Simulation summary

Ca4PdO6 (R-3c), substitutional Mg impurity at the Ca site (6-fold site), 1-in-16 replacement / r2SCAN meta-GGA / substitutional energy: 0.65 eV